DFT results

Mo2S3Te (space group No. 187), P3m1 order with 15% unlike pairs / PBE+D3(BJ) / crystal density 6.131 g cm⁻³ / mean nearest-neighbour distance 2.484 Å / cell length a 3.227 Å / lattice constant c 24.98 Å
ScInN2 (space group No. 166) / DFT-PBE / softest optical mode frequency at q = 0 (negative if unstable) 124.2 1/cm / average high-frequency dielectric constant 9.228 / directionally averaged long-wavelength refractive index 3.038 / birefringence Δn (ne − no) -0.071
TiSnSe4, sheet, +0.75% biaxial strain in its plane / DFT-PBEsol (remark: without LO-TO splitting) / highest Γ-point phonon frequency 265 1/cm
GaAlAsP (space group No. 25) / DFT-PBEsol / calculated E_gap 1.12 eV